First-principles data

The (11-20) surface plane of rhombohedral Mg-Zr-Rh compound MgZr3Rh4 in R-3m, rhombohedral (thickness t = 11.4 Å) was studied in DFT (PBEsol), where its surface energy γ equals 1.60 J/m2. The (100) surface plane of orthorhombic Ag-Cu compound Ag4Cu in Cmcm, orthorhombic (thickness t = 4.0 Å) was studied in HSEsol (remark: doubtful: it includes the strain energy of another functional's geometry), where its surface energy γ equals 1.15 J/m2. Within DFT (PBEsol), the (10-10) surface plane of trigonal rhodium gallium germanide Rh2Ga2Ge in P-3m1, trigonal (thickness t = 3.6 Å) is found to have a surface energy γ of 1.71 J/m2. Within DFT-LDA, the (100) surface plane of orthorhombic Y-Pd compound Y3Pd in Pnma, orthorhombic (thickness t = 10.4 Å) (remark: doubtful: it includes the strain energy of another functional's geometry) is found to have a surface energy γ of 1.44 J/m2. Within PET-OMat-S (machine-learned potential), the (100) surface plane of orthorhombic nickel germanide Ni3Ge in Pmmn, orthorhombic (thickness t = 8.1 Å) is found to have a surface energy γ of 1.52 J/m2. The (010) surface plane of orthorhombic barium copper phosphide BaCu2P4 in Fddd, orthorhombic (thickness t = 7.5 Å) was studied in HSE12s (remark: doubtful: it includes the strain energy of another functional's geometry), where its surface energy γ equals 0.74 J/m2. The (100) surface of AgTlI2 in I4/mcm (8.2 Å film) was studied in r2SCAN meta-GGA, where its surface energy γ equals 0.14 J/m2. The (010) surface plane of orthorhombic thorium aluminum carbide Th2Al2C3 in Pnnm, orthorhombic (thickness t = 5.8 Å) was studied in HSE06 hybrid DFT (remark: doubtful: it includes the strain energy of another functional's geometry), where its surface energy γ equals 1.84 J/m2. The (010) surface plane of monoclinic Al2AsGa2Sb3 in Cm, monoclinic (thickness t = 6.4 Å) was studied in DFT (PBEsol), where its surface energy γ equals 0.64 J/m2. The (110) surface plane of orthorhombic Nb-Mo-Pt compound NbMo2Pt in Ama2, orthorhombic (thickness t = 10.2 Å) was studied in MS1 (remark: doubtful: it includes the strain energy of another functional's geometry), where its surface energy γ equals 2.73 J/m2. The (110) surface of TaMo3 in Fm-3m (8.9 Å film) was studied in PET-OMAD-S (machine-learned potential), where its surface energy γ equals 2.99 J/m2. The (100) surface plane of tetragonal Mg-La-Cu-Ga compound MgLaCuGa2 in I-4m2, tetragonal (thickness t = 4.3 Å) was studied in WC (remark: doubtful: it includes the strain energy of another functional's geometry), where its surface energy γ equals 1.24 J/m2. Within vdW-DF2, the (110) surface plane of monoclinic W-Co-Pt compound W2Co3Pt4 in C2/m, monoclinic (thickness t = 10.3 Å) (remark: doubtful: it includes the strain energy of another functional's geometry) is found to have a surface energy γ of 1.97 J/m2. The (010) surface plane of monoclinic Ni-Au-Sn compound NiAuSn4 in P2_1/c, monoclinic (thickness t = 12.7 Å) was studied in GAM (remark: doubtful: it includes the strain energy of another functional's geometry), where its surface energy γ equals -0.02 J/m2. The (010) surface of SrLaCuSe3 in P21/m (8.2 Å film) was studied in SG4 (remark: doubtful: it includes the strain energy of another functional's geometry), where its surface energy γ equals 0.65 J/m2. The (010) surface plane of monoclinic Cu2SSe3SiZn in Cm, monoclinic (thickness t = 11.5 Å) was studied in DFT-LDA (remark: doubtful: it includes the strain energy of another functional's geometry), where its surface energy γ equals 0.72 J/m2.